Calculated properties

formula, space group, functional, computed band gap [eV]
IrMgCsF6, "Imma, No. 74", hybrid DFT (HSE06), 3.77